First-principles data

ferroelectric orthorhombic hafnium(IV) oxide, Zr-on-Hf substitution next to a Ta-on-Hf substitution, charge -1, spin 1, about C1 symmetry, nucleus: O with 2 Hf at 2.03 to 2.10 Å and 1 Zr at 2.16 Å, 3.56 Å from the atom with the most spin by PBEsol on HSE06 geometries (remark: the electron may be partly the host's own) => isotropic part of the ¹⁷O hyperfine tensor -5.35 MHz, ¹⁷O anisotropic HFCC A_aniso (A∥ = A_iso + 2A_aniso) -1.33 MHz, nuclear quadrupole coupling constant of ¹⁷O 1.38 MHz, N↑ − N↓ in the atom's Voronoi cell 0.034 electrons